Calculated properties

Crystal, System, Method, Sn–Ge distance to the 4 nearest Ge neighbors [angstrom], Radial force constant k_r between Sn and each of its 4 nearest Ge neighbours [eV/Å²]
zinc-blende Ge0.5Si0.5, "tin substitutional on silicon, ordered structure, neutral charge state", r2SCAN meta-GGA, 2.58, 7.6